DFT results

One Kr atom in porous OSG (SiCOH) with CH3/Si = 2/3 (Si₂₇C₁₈O₄₅H₅₄ cell) (at one cell's lowest site, centred 2.85 Å from the nearest atom of the undisturbed glass, closest contact Kr to H 3.07 Å) was studied in r2SCAN on r2SCAN+rVV10 geometries (remark: not checked against measurements; the glass is a bond-switching model), where its incorporation energy relative to the isolated gas species (negative if bound) equals -0.07 eV.
Within HSE06 on r2SCAN geometries, an extra Rb atom in organosilicate glass (SiCOH) with CH2 as a quarter of its bridges (charge +1, Fermi level at mid-gap, mean over cells' lowest sites) (remark: not checked against measurements; the glass is a bond-switching model) is found to have a dissolution energy with respect to a free Rb atom of -2.37 eV.
A Zn-on-Al substitution (Zn(Al)) in NiAl (Pm3̄m, cubic) (rich limits set by the pure elements or spontaneous vacancies, ignoring other compounds) was studied in PBEsol on r2SCAN geometries (remark: not checked against measurements), where its E_sol(Zn), Ni-rich, μ_Zn = E_bulk(Zn) equals -0.55 eV and its E_sol(Zn), Al-rich, μ_Zn = E_bulk(Zn) equals 0.56 eV.
amorphous SiO₂ with one added Sc atom (charge +3, Fermi level at mid-gap, mean over cells' lowest sites) was studied in DD-PBE0 on r2SCAN geometries (remark: not checked against measurements; a learned potential made the glass), where its dissolution energy with respect to a free Sc atom equals -3.62 eV.
Within PBEsol on rescaled r2SCAN geometries, H trapped at a vacancy of Sc in ScAl (Pm-3m) (H next to 2 Al and 3 Sc, including the vacancy's formation, H taken from H2 gas, removed Sc referred to the pure element) (remark: not checked against measurements) is found to have a solution energy without ZPE correction of 1.32 eV and an energy of dissolution (r2SCAN ZPVE included) of 1.35 eV.
Cl in an interstitial position (Clᵢ) in Ru (P6₃/mmc, hexagonal) (most stable site, Cl taken from HCl with release of H2) was studied in r2SCAN+rVV10 on rescaled r2SCAN geometries (remark: not checked against measurements; the small cell strains the interstitial, raising its energy), where its solution energy without ZPE correction equals 7.70 eV and its energy of dissolution (r2SCAN ZPVE included) equals 7.73 eV.
One H2O molecule in amorphous TiO2 (at one cell's lowest site, centred 2.31 Å from the nearest atom of the undisturbed glass, closest contact H to O 1.58 Å) was studied in r2SCAN+rVV10 (remark: not checked against measurements; a learned potential made the glass; for the intact gas, which may also react with the glass), where its incorporation energy relative to the isolated gas species (negative if bound) equals -0.82 eV and its E_sol(with ZPE) − E_sol(without ZPE) equals 0.12 eV.
Within DFT (r2SCAN), an Au-on-Al substitution (Au(Al)) in TiAl₃ (I4/mmm, tetragonal) (the lowest of the inequivalent sites) (remark: not checked against measurements) is found to have a heat of solution of gold (references: bulk Au and bulk Al) of 0.20 eV.
Within PBEsol on rescaled r2SCAN geometries, the bound F–vacancy pair, with the vacancy on the Al site, in Mo₃Al (Pm3̄n, cubic) (F next to 5 Mo, including the vacancy's formation, F taken from F2 gas, removed Al referred to the pure element) (remark: not checked against measurements) is found to have a solution energy without ZPE correction of 2.42 eV and an energy of dissolution (r2SCAN ZPVE included) of 2.45 eV.
Within PBEsol on rescaled r2SCAN geometries, the bound O–vacancy pair, with the vacancy on the Ir site, in IrAl (Pm3̄m, cubic) (O next to 4 Al and 1 Ir, including the vacancy's formation, O taken from H2O with release of H2, removed Ir referred to the pure element) (remark: not checked against measurements; the real crystal is probably full of vacancies, unlike this ideal one) is found to have a solution energy without ZPE correction of 1.47 eV and an energy of dissolution (r2SCAN ZPVE included) of 1.24 eV.
The bound H–vacancy pair, with the vacancy on the N site, in Nb₂N (P3̄1m, trigonal) (the lowest of the inequivalent N sites, H next to 6 Nb, including the vacancy's formation, H taken from H2 gas, removed N referred to the pure element) was studied in PBEsol on rescaled r2SCAN geometries (remark: not checked against measurements), where its solution energy without ZPE correction equals 2.98 eV and its energy of dissolution (r2SCAN ZPVE included) equals 3.00 eV.
an excess Ca atom dissolved in methylated organosilicate (SiCOH), one –CH3 per Si (charge 0, mean over cells' lowest sites) was studied in DFT (r2SCAN) (remark: not checked against measurements; the glass is a bond-switching model), where its insertion energy relative to bulk Ca equals 0.00 eV and its dissolution energy with respect to a free Ca atom equals -2.10 eV.
Within DD-PBE0 on r2SCAN geometries, an interstitial Al atom in phosphosilicate glass with P/Si ratio 1/8 (charge +1, Fermi level at mid-gap, mean over cells' lowest sites) (remark: not checked against measurements; the glass is a bond-switching model) is found to have a dissolution energy with respect to a free Al atom of -5.67 eV.
Within PBE0-D3(BJ) on r2SCAN+rVV10 geometries, one Kr atom in amorphous SiO2 (at one cell's lowest site, centred 3.09 Å from the nearest atom of the undisturbed glass, closest contact Kr to O 3.16 Å) (remark: not checked against measurements; a learned potential made the glass) is found to have an incorporation energy relative to the isolated gas species (negative if bound) of -0.23 eV.
Within DFT (r2SCAN), an extra Ca atom in amorphous Si4O5N2 (charge +2, Fermi level at mid-gap, mean over cells' lowest sites) (remark: not checked against measurements; a learned potential made the glass) is found to have an insertion energy relative to bulk Ca of -1.59 eV and a dissolution energy with respect to a free Ca atom of -3.69 eV.
A Pd-on-Si substitution (Pd(Si)) in NiSi (Pnma, orthorhombic) was studied in PBEsol on r2SCAN geometries (remark: not checked against measurements; may not be converged with the cell's size), where its heat of solution of palladium (references: bulk Pd and bulk Si) equals 1.41 eV.
Within r2SCAN+rVV10 on r2SCAN geometries, an interstitial Ru in organosilicate glass (SiCOH) with CH₂ making up a quarter of the inter-silicon bridges (charge +2, Fermi level at mid-gap, mean over cells' lowest sites) (remark: not checked against measurements; the glass is a bond-switching model) is found to have an insertion energy relative to bulk Ru of 7.46 eV and a dissolution energy with respect to a free Ru atom of 0.79 eV.
Al on N's site in Ta2N (P-31m) (the lowest of the inequivalent sites, rich limits set by the pure elements or spontaneous vacancies, ignoring other compounds) was studied in PBEsol on r2SCAN geometries (remark: not checked against measurements), where its E_sol(Al), Ta-rich, μ_Al = E_bulk(Al) equals 4.38 eV and its E_sol(Al), N-rich, μ_Al = E_bulk(Al) equals 7.55 eV.
Within r2SCAN on r2SCAN+rVV10 geometries, one Ar atom in borosilicate glass with four B to 15 Si (modelled as Si30B8O72) (at one cell's lowest site, centred 3.39 Å from the nearest atom of the undisturbed glass, closest contact Ar to O 3.41 Å) (remark: not checked against measurements; the glass is a bond-switching model) is found to have an incorporation energy relative to the isolated gas species (negative if bound) of -0.09 eV.
Within PBEsol on r2SCAN geometries, interstitial Zn in TiN (Fm-3m) (remark: not checked against measurements) is found to have an E_sol(Zn) vs. bulk Zn of 9.19 eV.
One HCl molecule in 7 at.% F-doped silica glass (SiOF) modeled as Si₃₆F₈O₆₈ (at one cell's lowest site, centred 3.05 Å from the nearest atom of the undisturbed glass, closest contact H to O 2.02 Å) was studied in rev-vdW-DF2 on r2SCAN+rVV10 geometries (remark: not checked against measurements; the glass is a bond-switching model), where its incorporation energy relative to the isolated gas species (negative if bound) equals -0.36 eV.
Within r2SCAN+rVV10 on r2SCAN geometries, a single Ba atom inserted into an amorphous SiN:H network with 20 at.% H (charge 0, mean over cells' lowest sites) (remark: not checked against measurements; the glass is a bond-switching model) is found to have an insertion energy relative to bulk Ba of -2.63 eV and a dissolution energy with respect to a free Ba atom of -4.83 eV.
One He atom in P-doped amorphous SiO2 (PSG) with eight Si atoms for every P atom (simulation cell Si₃₂P₄O₇₄) (at one cell's lowest site, centred 3.26 Å from the nearest atom of the undisturbed glass, closest contact He to O 3.26 Å) was studied in PBE0-D3(BJ) on r2SCAN+rVV10 geometries (remark: not checked against measurements; the glass is a bond-switching model), where its incorporation energy relative to the isolated gas species (negative if bound) equals -0.05 eV.
N trapped at a vacancy of Al in Ru2Al3 (I4/mmm) (the lowest of the inequivalent Al sites, N next to 1 Al and 4 Ru, including the vacancy's formation, N taken from NH3 with release of H2, removed Al referred to the pure element) was studied in DFT (r2SCAN) (remark: not checked against measurements), where its solution energy without ZPE correction equals 3.98 eV and its solution energy E_sol including zero-point energy equals 3.55 eV.